First-principles data

formula  method  remark  result
melt-quenched amorphous Si0.33Te0.49Se0.18  r2SCAN meta-GGA  a learned potential made the glass  ε_s 9.52
melt-quenched amorphous Ge0.5Sb0.13Se0.16S0.21  r²SCAN+rVV10  a learned potential made the glass  material density 4.663 g/cm³; tensile modulus 42.0 GPa; mean number of nearest neighbours 3.18; avg. bond length 2.483 angstrom; energy of formation ΔE_f -0.0602 eV atom⁻¹
melt-quenched amorphous HfZrAlSiOxNy (Hf:Zr:Al:Si = 31:31:25:13, O:N = 72:28)  r²SCAN+rVV10  a learned potential made the glass  material density 6.204 g/cm³; tensile modulus 157 GPa; mean number of nearest neighbours around a cation 5.47; avg. bond length 2.036 angstrom; energy of formation ΔE_f -2.88 eV atom⁻¹
melt-quenched amorphous Zr0.56Al0.17Hf0.17Y0.1O1.865  r2SCAN meta-GGA  a learned potential made the glass  ε_s 19.6
melt-quenched amorphous HfAlOxNy (Hf:Al = 55:45, O:N = 88:12)  r²SCAN+rVV10  a learned potential made the glass  material density 7.168 g/cm³; tensile modulus 147 GPa; mean number of nearest neighbours around a cation 5.39; avg. bond length 1.999 angstrom; energy of formation ΔE_f -3.24 eV atom⁻¹
melt-quenched amorphous Si0.65Zn0.35O1.65  r²SCAN with HSE06's shift  a learned potential made the glass  computed Tauc gap 4.45 eV; n(633 nm) 1.581
melt-quenched amorphous Zn0.62Ga0.22In0.16O1.19  r2SCAN meta-GGA  a learned potential made the glass  ε_s 13.9
amorphous Si28Ge5Se46Te21  r2SCAN meta-GGA  a learned potential made the glass  ε_s 8.03